Simulation summary

trigonal Co3NiPbSi (P3m1, No. 156), -0.5% uniaxial strain parallel to [0001] by r2SCAN+rVV10 => magnetic moment per atom 0.6 μB/atom